Computed values

crystal & symmetry & theory & 300 K mean free path of conduction electrons [nm] \\
\hline
Al$_4$RhLaSi$_2$ & P4/mmm, No. 123 & phonons alone in PBEsol, at 300 K & 7.3 \\